Calculated properties

According to PBE0-D3(BJ)//ωB97X-D3(BJ), the gas-phase dissociative electron attachment e⁻ + tBuCHO → CH3C(CH2)(CH3)CHO + H⁻ (parent molecule: 2,2-dimethylpropanal) (remark: not checked against measurements) has a thermodynamic threshold energy at 0 K of 3.56 eV.